Simulation summary

## ordered BaSe₀.₂₅S₀.₇₅ (space group P2/m, no. 10)
r2SCAN+rVV10 results
distance to the convex hull: 71 meV/atom
E_coh: 4.97 eV/atom
mass density: 4.56 g/cm3

## lutetium oxide (space group R3̄c, no. 167)
DFT-HSE06 results
calculated minimum direct band gap: 5.90 eV
calculated electronic band gap Eg with SOC included: 5.86 eV
calculated smallest direct gap including spin–orbit coupling (SOC): 5.86 eV
expt.: Lu2O3 (cubic, Ia-3): band gap 5.8 eV